Calculated properties

Calculations on NaHf₂ZrO₆ (sodium hafnium zirconium oxide) (Cm, no. 8) with vdW-DF (remark: doubtful: it includes the strain energy of another functional's geometry) yield an energy of mixing from NaZr3O6 and NaHf3O6 in the Cm structure of -12.23 meV/atom. With SevenNet-0 (machine-learned potential), we obtain for NaHfZr₂O₆ (sodium hafnium zirconium oxide) (Cm, no. 8) (remark: doubtful: the cell and its end members may not have kept one structure) an energy of mixing from NaZr3O6 and NaHf3O6 in the Cm structure of -7.893 meV/atom.